Computed values

ordered Sn0.5Ge0.5Se (space group No. 166), +0.5% biaxial strain in the (0001) plane
functional: DFT-PBEsol
mean atomic volume: 23.9 Å³/atom

AsClGa2 (space group No. 31), -2% biaxial strain in the (001) plane
functional: DFT-PBEsol
harmonic mean of the directional hole effective masses: 1.120 m_0
strain energy per atom: 2.857 meV per atom
average of the two in-plane principal stresses (tension taken as positive): -0.779 GPa